| formula | case | theory | remark | result |
|---|---|---|---|---|
| a free-standing (001) film of 6 cation layers cut from polar orthorhombic (Pca21) HfO2 | polar axis c, with 3 H2O taken up on each face and 1 × (H⁺ taken off on the positive face and H⁺ added on the negative face) per 26 Å² cell | r2SCAN on r2SCAN+rVV10 geometries | not checked against measurements; rough, as the bare film leaves this phase | reaction energy per cell of the bare film taking up H2O (negative when exothermic) -6.967 eV |
| isolated slab with 8 metal-atom layers built from bulk non-polar Pbcn ZrO2 in the (101) orientation | indices for (a, b, c) = (5.0, 5.6, 5.2) Å, 2 H2O(ads) per 41 Å² on each side | PBEsol on r2SCAN+rVV10 geometries | the same calculation in r2SCAN+rVV10 missed its lab check; the Pbcn crystal isn't quite a minimum; it may have no barrier to the lower form; rough, as the bare film leaves this phase; only metastable | mean H2O uptake energy per molecule, relative to the adsorbate-free film (negative if downhill) -1.012 eV |